Compound  Symmetry  System  experiment  Method  Remark  Result
LiYS2  R-3m  -  -  GGA-PBEsol  -  lowest optical-branch frequency at the BZ center (negative for an imaginary mode) 161.8 1/cm; average electronic part of the relative permittivity 6.171; mean long-wavelength refractive index 2.484; optical anisotropy Δn (ne − no) -0.222
YScTi  I4mm  on the lattice of YScZr  -  r²SCAN  -  calculated VBM–CBM gap 0.0 eV
ZrNi2P2  I4/mmm  -1% biaxial strain in the (100) plane  -  GGA-PBEsol  -  lowest optical-branch frequency at the BZ center (negative for an imaginary mode) 159.8 1/cm
SnGe3Si6  Imm2  -  -  Hartree-Fock  doubtful  calculated VBM–CBM gap 6.1 eV
KAuO  I4/mmm  -  -  AK13  doubtful  hole effective mass (harmonic mean over directions) 6.413 mₑ
Lu₃CuO₆  P1̄  +3% uniaxial strain along [100]  -  vdW-DF-C09  -  calculated VBM–CBM gap 0.5 eV
BaInCu₂  R3m  -  -  GGA-PBEsol  -  elastic Debye temperature θD 169.2 K
Mg₃Hf₃NiPd₅  Cmm2  at 16 GPa  -  GGA-PBEsol  -  calculated VBM–CBM gap 0.0 eV
ZrNiCu₄  F4̄3m  -  -  HISS  -  calculated VBM–CBM gap 0.0 eV
TiSn₂S₆  C2/m  -  -  vdW-DF2  -  mean atomic volume 24 Å³/atom
ScYTl₂Te₃S  Pm  -  -  optB88-vdW  -  calculated smallest valence-to-conduction band gap at the same k-point 0.718 eV
Rh₃PtB₄  C222  -  -  r²SCAN  -  mean atomic volume 13 Å³/atom
Be₂Zn₄Se₄STe  P1  -  -  AM05  -  calculated smallest valence-to-conduction band gap at the same k-point 1.685 eV
PbSiS2Se2  C2  -  -  LAK  -  mean atomic volume 29 Å³/atom
CdZn₄SeTe₄  R3m  +2.4% biaxial strain in the (10-10) plane, other dimensions held  -  HSE  -  average nearest-neighbor distance 2.657 Å; minimum distance from Se to its nearest neighbors 2.511 Å; maximum distance from Se to its first-shell neighbors 2.655 Å
Mg2Zn4S2TeSe3  C2  -  -  r²SCAN  -  lowest optical-branch frequency at the BZ center (negative for an imaginary mode) 61.97 1/cm; average electronic part of the relative permittivity 5.586; mean long-wavelength refractive index 2.364
HfTi3O8  C222  -  -  r²SCAN  -  lowest optical-branch frequency at the BZ center (negative for an imaginary mode) 76.43 1/cm; average κL at room temperature 4.230 W/mK; average κL at room temperature (isotopically pure) 4.234 W/mK
antifluorite Ca₂Si  -  -  Ca2Si (Pnma): band gap = 0.9 eV (298 K, from conductivity slope or optical absorption edge, not stated which)  TASK  -  calculated VBM–CBM gap 1.2 eV
MgTl2SiTe4  I-42m  -3% uniaxial strain along [100]  -  GGA-PBEsol  -  mean atomic volume 30 Å³/atom
CuAlSnTe₄  I4̄  -  -  MACE-MPA-0 (machine-learned potential)  without LO-TO splitting  ω_max(Γ) 277 1/cm
Zr₃Ru₆SnGe₂  Immm  -  -  r²SCAN  -  mean atomic volume 16 Å³/atom
SrPdTe  I4₁md  -  -  GGA-PBEsol  -  heat of formation -1.1 eV atom⁻¹
ZrIn₃  I4/mmm  +2.4% biaxial strain in the (001) plane  -  PET-MAD-S 1.6 (machine-learned potential)  -  lowest optical-branch frequency at the BZ center (negative for an imaginary mode) 83.07 1/cm
InAl2NAs2  Cm  at 4 GPa  -  GGA-PBEsol  -  density of states within about 0.2 eV of the Fermi energy 0.100 states/eV per atom